Calculated properties

compound  symmetry  case  lab value  method  remark  result
AlIn3Se4  P1  sheet, 4 layers  -  rVV10  -  theoretical direct band gap 1.295 eV
Fe₂CoNiB₂ (iron cobalt nickel boride)  Fmm2, No. 42  (110) surface plane, film 7.1 angstroms in thickness  -  DFT-PBEsol  -  near-Fermi-level density of states (DOS, window half-width ≈ 0.2 eV) 0.825 states/eV per atom; spin polarisation near the Fermi level -40.82 %; maximum atom-resolved spin moment 2.535 μB
ZrSi₂N₄  Pm, No. 6  -  -  DFT-PBE  -  total (electronic + ionic) dielectric constant 12.3
orthorhombic MgGeN₂(100) slab  -  film 8.3 angstroms in thickness  -  r2SCAN+D3(BJ)-ATM  -  surface energy 1.99 J/m^2
β-ZrNCl  -  -  -  DFT-r2SCAN  -  electron effective mass m* 0.81 m0
Cd3F2Br2Cl2  Fmmm  -  -  DFT-r2SCAN  -  orientationally averaged electronic relative permittivity ε_r,∞ 2.859
MgCdZn2O4  Amm2  (010) surface, 4.0 Å film  -  DFT-PBE  -  surface energy 2.38 J/m^2
Ti3N2  R-3c  (0001) surface, 9.5 Å film  -  DFT-r2SCAN  -  surface energy 3.08 J/m^2
Ga4Te2SeS  P3m1  Hg substituting for Ga (site 3 of 4), 6.25% Hg  -  PBE+D3(BJ)  doubtful: the moment doesn't fit the electron count, so bands are partly filled on this k-mesh  total spin moment per cell 0.551 μB; maximum atom-resolved spin moment 0.029 μB
TiSiO4  Cmmm  (100) surface, 15.6 Å film  -  DFT-PBE  doubtful: it includes the strain energy of another functional's geometry  surface energy 0.62 J/m^2
GaAl₂P₃ (gallium aluminum phosphide)  P3m1, No. 156  (11-20) surface plane, film 5.8 angstroms in thickness  -  DFT-PBEsol  -  ionization potential (IP) 5.60 eV
wurtzite CdTe  P63mc  (11-20) surface, 6.9 Å film  CdTe (phase not stated): ionisation energy 5.78 eV (p-type, quoted as hole affinity)  optB88-vdW  -  ionization potential (IP) 5.61 eV